InCoSi (space group P21/m) by HISS → density of states N(E) averaged over approximately E_F ± 0.2 eV 0.356 states/eV per atom